1. SrCaSi [F-43m, no. 216]: r2SCAN shifted to the HSE06 gap refractive index at long wavelengths 3.15, electronic permittivity 9.91, refractive index at 589 nm 3.28, onset of direct absorption at 1 per μm 0.92 eV, theoretical onset above band gap 0.00 eV, onset of direct absorption at 10 per μm 1.38 eV
2. Ce2HfSe5 [Pnma, no. 62]: r2SCAN shifted to the HSE06 gap refractive index at long wavelengths 2.95, electronic permittivity 8.71, refractive index at 589 nm 3.26, birefringence at long wavelengths 0.107, birefringence at 589 nm 0.069, onset of direct absorption at 1 per μm 1.47 eV
3. HgSb2F12 [P-1, no. 2]: r2SCAN+rVV10 shifted to the HSE06 gap refractive index at long wavelengths 1.52, electronic permittivity 2.31, refractive index at 589 nm 1.53, birefringence at long wavelengths 0.011, birefringence at 589 nm 0.011, Abbe number 59
4. Na2Cu(NO3)4 [P21/c]: r2SCAN shifted to the HSE06 gap refractive index at long wavelengths 1.59, electronic permittivity 2.53, refractive index at 589 nm 1.61, birefringence at long wavelengths 0.071, birefringence at 589 nm 0.075, Abbe number 36
5. AlC3NH8Cl2 [P-1, no. 2]: r2SCAN+rVV10 shifted to the HSE06 gap refractive index at long wavelengths 1.60, electronic permittivity 2.57, refractive index at 589 nm 1.62, birefringence at long wavelengths 0.051, birefringence at 589 nm 0.054, Abbe number 60
6. Sr3Sc(BO3)3 [R-3, no. 148]: r2SCAN shifted to the HSE06 gap refractive index at long wavelengths 1.73, electronic permittivity 2.99, refractive index at 589 nm 1.75, birefringence at long wavelengths 0.015, birefringence at 589 nm 0.016, Abbe number 61
7. ZnW2O6 [Cc]: r2SCAN+U shifted to the HSE06 gap refractive index at long wavelengths 2.76, electronic permittivity 7.60, refractive index at 589 nm 2.55, birefringence at long wavelengths 0.289, birefringence at 589 nm 0.763, onset of direct absorption at 1 per μm 0.80 eV
8. NaLa2BiO6 [P2_1/c, no. 14]: r2SCAN shifted to the HSE06 gap refractive index at long wavelengths 2.03, electronic permittivity 4.11, refractive index at 589 nm 2.08, birefringence at long wavelengths 0.043, birefringence at 589 nm 0.044, Abbe number 26
9. RbPrS2 [R-3m, no. 166]: r2SCAN+rVV10 shifted to the HSE06 gap refractive index at long wavelengths 2.15, electronic permittivity 4.64, refractive index at 589 nm 2.26, birefringence at long wavelengths 0.106, birefringence at 589 nm 0.133, Abbe number 14
10. RbIBr [I4/mmm, no. 139]: r2SCAN+rVV10 shifted to the HSE06 gap refractive index at long wavelengths 2.05, electronic permittivity 4.22, refractive index at 589 nm 2.30, birefringence at long wavelengths 1.017, birefringence at 589 nm 1.512, onset of direct absorption at 1 per μm 2.96 eV
11. lithium strontium orthosilicate [P3_121, no. 152]: r2SCAN shifted to the HSE06 gap refractive index at long wavelengths 1.65, electronic permittivity 2.73, refractive index at 589 nm 1.67, birefringence at long wavelengths 0.003, birefringence at 589 nm 0.003, Abbe number 67
12. Tl2YBiS4 [P2/m, no. 10]: r2SCAN+rVV10 shifted to the HSE06 gap refractive index at long wavelengths 3.04, electronic permittivity 9.23, refractive index at 589 nm 3.59, birefringence at long wavelengths 0.083, birefringence at 589 nm 0.222, onset of direct absorption at 1 per μm 1.91 eV
13. Pr2Pd2O7 [Fd-3m]: r2SCAN shifted to the HSE06 gap (remark: 4f levels left out) refractive index at long wavelengths 2.64, electronic permittivity 6.96, refractive index at 589 nm 2.88, onset of direct absorption at 1 per μm 2.79 eV, theoretical onset above band gap 0.66 eV, onset of direct absorption at 10 per μm 3.13 eV
14. Sc3SeBr7 [P3m1, no. 156]: r2SCAN+rVV10 shifted to the HSE06 gap refractive index at long wavelengths 2.10, electronic permittivity 4.42, refractive index at 589 nm 2.20, birefringence at long wavelengths 0.087, birefringence at 589 nm 0.111, Abbe number 14
15. Ca4(CN2)N2 [Pnma]: r2SCAN shifted to the HSE06 gap refractive index at long wavelengths 2.13, electronic permittivity 4.56, refractive index at 589 nm 2.25, birefringence at long wavelengths 0.154, birefringence at 589 nm 0.158, Abbe number 12
16. FrUI6 [C2, no. 5]: r2SCAN+U shifted to the HSE06 gap refractive index at long wavelengths 2.01, electronic permittivity 4.05, refractive index at 589 nm 2.13, birefringence at long wavelengths 0.014, birefringence at 589 nm 0.506, onset of direct absorption at 1 per μm 1.78 eV
17. alpha-platinum(IV) oxide [P6_3mc, no. 186]: r2SCAN+rVV10 shifted to the HSE06 gap refractive index at long wavelengths 2.64, electronic permittivity 6.94, refractive index at 589 nm 2.78, birefringence at long wavelengths 0.630, birefringence at 589 nm 0.714, Abbe number 15
18. CsNa3U4Mo2O20 [P-1, no. 2]: r2SCAN shifted to the HSE06 gap + SOC refractive index at long wavelengths 1.93, electronic permittivity 3.73, refractive index at 589 nm 1.99, birefringence at long wavelengths 0.036, birefringence at 589 nm 0.021, Abbe number 20
19. SmGdO2Cl2 [P4mm]: r2SCAN shifted to the HSE06 gap refractive index at long wavelengths 1.96, electronic permittivity 3.85, refractive index at 589 nm 1.99, birefringence at long wavelengths 0.039, birefringence at 589 nm 0.040, Abbe number 49
20. Cs2KScSb2 [Ibam, no. 72]: r2SCAN+rVV10 shifted to the HSE06 gap refractive index at long wavelengths 2.49, electronic permittivity 6.19, refractive index at 589 nm 3.03, birefringence at long wavelengths 0.208, birefringence at 589 nm 0.395, onset of direct absorption at 1 per μm 1.81 eV
21. InGeSe3 [P-31m, no. 162]: r2SCAN+rVV10 shifted to the HSE06 gap refractive index at long wavelengths 2.91, electronic permittivity 8.45, refractive index at 589 nm 3.39, birefringence at long wavelengths 0.300, birefringence at 589 nm 0.457, onset of direct absorption at 1 per μm 2.08 eV
22. CuGaCr4S8 [F-43m, no. 216]: r2SCAN shifted to the HSE06 gap refractive index at long wavelengths 2.98, electronic permittivity 8.88, refractive index at 589 nm 3.56, onset of direct absorption at 1 per μm 1.78 eV, theoretical onset above band gap 0.15 eV, onset of direct absorption at 10 per μm 2.45 eV
23. KTlCdBr6 [P312, no. 149]: r2SCAN+rVV10 shifted to the HSE06 gap refractive index at long wavelengths 1.95, electronic permittivity 3.79, refractive index at 589 nm 2.05, birefringence at long wavelengths 0.027, birefringence at 589 nm 0.039, onset of direct absorption at 1 per μm 2.75 eV
24. barium zincate [R-3m, no. 166]: r2SCAN shifted to the HSE06 gap refractive index at long wavelengths 1.76, electronic permittivity 3.09, refractive index at 589 nm 1.80, birefringence at long wavelengths 0.141, birefringence at 589 nm 0.156, Abbe number 27
25. Rb2PbNiBr6 [Fm-3m]: r2SCAN+U+rVV10 shifted to the HSE06 gap refractive index at long wavelengths 2.03, electronic permittivity 4.14, refractive index at 589 nm 2.18, Abbe number 6.4, onset of direct absorption at 1 per μm 2.81 eV, theoretical onset above band gap 0.13 eV
26. BaSrAm2O6 [P21/m]: r2SCAN shifted to the HSE06 gap refractive index at long wavelengths 2.29, electronic permittivity 5.26, refractive index at 589 nm 2.54, birefringence at long wavelengths 0.381, birefringence at 589 nm 0.676, onset of direct absorption at 1 per μm 2.79 eV
27. Cs2RbBAs2 [C2/c]: r2SCAN+rVV10 shifted to the HSE06 gap refractive index at long wavelengths 2.23, electronic permittivity 4.98, refractive index at 589 nm 2.58, birefringence at long wavelengths 0.585, birefringence at 589 nm 1.095, onset of direct absorption at 1 per μm 2.30 eV
28. LiSrSbS3 [P2_1/c, no. 14]: r2SCAN shifted to the HSE06 gap refractive index at long wavelengths 2.42, electronic permittivity 5.87, refractive index at 589 nm 2.63, birefringence at long wavelengths 0.169, birefringence at 589 nm 0.213, onset of direct absorption at 1 per μm 2.69 eV
29. Cs2KAs [P6_3/mmc, no. 194]: r2SCAN+rVV10 shifted to the HSE06 gap refractive index at long wavelengths 2.63, electronic permittivity 6.94, refractive index at 589 nm 1.58, birefringence at long wavelengths 0.057, birefringence at 589 nm 1.072, onset of direct absorption at 1 per μm 1.08 eV
30. Ni(OH)2 [Cm]: r2SCAN+U shifted to the HSE06 gap refractive index at long wavelengths 1.78, electronic permittivity 3.16, refractive index at 589 nm 1.80, birefringence at long wavelengths 0.022, birefringence at 589 nm 0.024, Abbe number 44; vs observed: Ni(OH)2 (theophrastite, P-3m1): refractive index = 1.76 (at 589 nm, along c, approximate)
31. MgVF4 [Cmmm, no. 65]: r2SCAN+U shifted to the HSE06 gap refractive index at long wavelengths 1.47, electronic permittivity 2.16, refractive index at 589 nm 1.48, birefringence at long wavelengths 0.036, birefringence at 589 nm 0.039, Abbe number 81
32. Cs2Se2 [Pbam]: r2SCAN+rVV10 shifted to the HSE06 gap refractive index at long wavelengths 2.07, electronic permittivity 4.30, refractive index at 589 nm 2.20, birefringence at long wavelengths 0.231, birefringence at 589 nm 0.327, onset of direct absorption at 1 per μm 2.66 eV